crystal  space group  system  measured  method  remark  result
model native oxide of Mo: a-MoO3, 4.1 OH nm⁻²  -  reaction O-H* + MoO2Cl2 → O-MoO2Cl* + HCl at a full inhibitor layer of aniline (bound by aniline + OH* → C6H6N* + H2O; 2.7 per nm²), less one molecule per cell,, A = 1.46 nm², P = 10 Pa  -  transition-state theory on r2SCAN+rVV10  not checked against measurements; from a constrained structure, not a true saddle; one patch of a glass that a learned potential made; with estimated vibrations  decadic logarithm of the reaction probability per incident molecule at 400 °C -2.9
antifluorite Ir2P  -  -  a = 5.543 Å (C1, powder, X-ray diffraction)  DFT (r2SCAN)  the lattice has imaginary phonons at 295 K in one or more functionals  a 5.5482 Å
amorphous In-Ga-Zn oxide (In:Ga:Zn = 2:2:1)  -  O atom (bonded to 2 In and 1 Ga; 3.98 Å from the defect) at interstitial H (charge -1; as a hydroxyl; nearest metals Ga at 2.5 Å, In at 2.7 Å, Ga at 3.2 Å, In at 3.2 Å and Ga at 3.5 Å)  -  HSE06 on r2SCAN geometries  such values missed their lab check; a learned potential made the glass; it may ionize in a larger cell; metals trap two of the electrons, and in HSE06 such forms are almost never as stable as charge +1; includes a lasting rearrangement of the glass  C_Q(¹⁷O) 5.65 MHz
OH-terminated α-cristobalite SiO2(101) with 4.9 single Si-OH groups per nm²  -  band of the Si-O stretch of OH bonded to Si (mixed with the bend of OH bonded to Si; one mode per cell) at the reacting site after the step O-HfCl3* + H2O → O-HfCl2(OH)* + HCl (earlier: HfCl4 binds at O-H and loses Cl as HCl), computational cell 1.6 nm² in area  -  DFT-PBEsol  not checked against measurements; the product may have lower forms  IIR per cell (E ⊥ surface) 38 km/mol
CNb  Fm-3m, #225  one H atom captured by the Nb monovacancy, H adjacent to 1 C, relative to the defect-free crystal and gas-phase H2, pure Nb as reservoir for the removed Nb  -  r2SCAN+rVV10 on rescaled r2SCAN geometries  not checked against measurements; the defect's cell may have distorted, which slightly raises its energy  E_sol (no ZPE) 4.71 eV; solution energy E_sol with r²SCAN ZPE 4.82 eV
oxidative addition Ni(PF3)3(g) + HI(g) → NiHI(PF3)3(g)  -  -  -  ωB97M-V//ωB97X-D3(BJ)  this method missed its lab check on transition metals' reaction enthalpies; the path may end in a higher isomer of the product  ΔrH(298 K) -72.2 kJ/mol; ΔGr at 1 bar and 100 °C -9.6 kJ/mol; ΔGr at 1 bar and 200 °C 7.6 kJ/mol; ΔGr at 1 bar and 300 °C 24.8 kJ/mol; ΔGr at 1 bar and 400 °C 42.0 kJ/mol
α-Al2O3  -  carbon in an interstitial position, at the lowest point of the migration energy curve  -  hybrid DFT (HSE06)  not checked against measurements  minimum eigenvalue of the elastic dipole tensor P(q = -2), electron chemical potential at the VBM (positive for a defect that expands the host) 3.4 eV; intermediate principal component of the defect elastic dipole in charge state -2, Fermi energy at the valence-band maximum, positive for a defect that expands the host 33.0 eV; largest principal value of the elastic dipole tensor in charge state -2 with the Fermi level at the VBM (positive for lattice expansion) 38.2 eV
fcc Ir Σ11 (113)[1-10] symmetric tilt GB with C at the boundary  -  interstitially segregated, 2.72 solute atoms per square nanometre  -  PBEsol + spin-orbit coupling + Landauer transport  the same calculation in r2SCAN missed its lab check on pure metals' clean boundaries; may not be converged  solute-induced increase in specific grain boundary resistance 0.060 fΩ m²; resistance-area product 0.392 fΩ m²; average electron reflection coefficient 43.2 %; Landauer conductance divided by cross-sectional area 1.102 ×10¹⁵ S/m²
Al  Fm-3m  Ge on Al's site  -  r2SCAN + defect scattering theory  -  residual resistivity per atomic percent in the dilute limit 0.939 μΩ cm per at.%
oxygen interstitial (O_i) in amorphous In-Ga oxide with In:Ga = 1:5  -  site where the 0 charge state forms a peroxide anion, each O coordinated to two Ga, at 1.91 and 2.07 Å for one O and 1.98 and 2.29 Å for the other  -  HSE06 (relaxed in HSE06)  a learned potential made the glass; not checked against measurements, and a related check on crystals missed; the RPA puts such levels lower in energy; one site in one model  (0/2−) thermodynamic transition level below the conduction band edge 1.15 eV
gas-phase reaction Hf(OtBu)4 + H2O → Hf(OH)(OtBu)3 + tBuOH  -  -  -  transition-state theory on ωB97M-V//PBE0-D3(BJ)  not checked against measurements; the saddle lies below the separated products; the reactants first form a complex; the barrier from the reactants' complex may be much higher  common logarithm of the pseudo-unimolecular rate constant in s⁻¹ at 200 °C with the co-reactant at 100 Pa 0.9; common logarithm of the pseudo-unimolecular rate constant in s⁻¹ at 300 °C with the co-reactant at 100 Pa 0.7; common logarithm of the pseudo-unimolecular rate constant in s⁻¹ at 400 °C with the co-reactant at 100 Pa 0.6
GaInO4Zn  P2/m, #10  vacancy–tungsten defect pair (V(Zn)–W(In)), ordered cations, ground-state configuration in each charge state  -  hybrid DFT (HSE06)  not checked against measurements  ΔE^f (q = +1, EF = Ev, hydrostatic, ΔV/V0 = -1.5%) -55 meV; ΔE^f (q = +1, EF = Ev, hydrostatic, ΔV/V0 = +1.5%) 21 meV; change in defect formation energy at -2% biaxial strain in the (001) plane for charge state +1, with the Fermi level at the VBM -242 meV; change in defect formation energy at +2% biaxial strain in the (001) plane for charge state +1, with the Fermi level at the VBM 160 meV; ΔEf (q = +1, EF = E_VBM) at -1% strain under uniaxial stress along [100] 8 meV; ΔEf (q = +1, EF = E_VBM) at +1% strain under uniaxial stress along [100] -16 meV